Calculated properties

double perovskite NiMnSc2O6, neutral O-site vacancy (site 2 of 3), 40-atom cell, μi = μi(pure element) by r²SCAN (remark: not the ground state) -> formation enthalpy 4.23 eV
monoclinic In3Al5Se8 in Cm, #8 by PBEsol+D3(BJ) (remark: doubtful: it includes the strain energy of another functional's geometry) -> alloy formation enthalpy from the P63/mmc parent compounds InSe and AlSe -4.666 meV/atom
NbMo3C2N2 in P-6m2, neutral Mo vacancy (next to 6 C), 32-atom cell, from the pure elements by HSE06 (remark: doubtful: it includes the strain energy of another functional's geometry) -> formation enthalpy 6.94 eV
Ti4VAl2C3 in R3m, Si substituting for C (site 2 of 3), 1 in 12 by PET-OMat-S (machine-learned potential) -> ΔE_sub 3.71 eV
Sc4Cu3Ag3 in Amm2 by r²SCAN -> average volume per atom 17.5 Å³/atom
monoclinic CrNbS5 in P21/m, #11 by rVV10 -> total magnetic moment per atom 0.36 μ_B/atom
(11-20) trigonal GaIn3PAs3 surface in P3m1, #156, t_film = 8.4 Å by r2SCAN+D4 -> calculated VBM–CBM gap 1.62 eV
monoclinic AgLa2F8 in C2/m, #12 by HSE06 -> density of states within about 0.4 eV of the Fermi energy 0.240 states/eV per atom
(11-20) rhombohedral GaCs3F6 surface in R-3, #148, t_film = 13.4 Å by HSE06 -> average nearest-neighbor distance 2.212 Å, film thickness (nucleus to nucleus) 12.21 Å, smallest interatomic separation 1.861 Å
(0 1 0) orthorhombic CuV9 surface in Cmmm, #65, t_film = 7.9 Å by r2SCAN+rVV10 -> density of states within about 0.2 eV of the Fermi energy 1.213 states/eV per atom
tetragonal Sn3Pd12Nb in P4/mmm, #123 by r2SCAN+SOC -> density of states within about 0.4 eV of the Fermi energy 0.352 states/eV per atom
paramontroseite vanadium dioxide by GGA-PBEsol -> density of states within about 0.4 eV of the Fermi energy 0.512 states/eV per atom, spin polarization around the Fermi energy 86.08 %, largest local magnetic moment (spin contribution) 0.840 μ_B